Calculated properties

- interstitial H near the interface of Si3N4 on the polar faces of GaN, 2.5 Å into the GaN from interface 2, the N face, (000-1), of GaN against Si3N4, bonded to 1 N at charge +1, bonded to 2 Ga at charge -1: HSE06 (remark: one site in one model; shallow levels aren't counted) stable charge with the Fermi level at the VBM of GaN 1 e, stable charge with the Fermi level at the CBM of GaN -1 e
- F on N's site with added H near the interface of SiO2 on the polar faces of GaN, 3.2 Å deep in GaN, interface 1, Ga-face (0001) GaN/SiO2: r²SCAN (remark: one site in one model; shallow levels aren't counted; its depth differs with its charge) stable charge with the Fermi level at the VBM of GaN 3 e, stable charge with the Fermi level at the CBM of GaN 1 e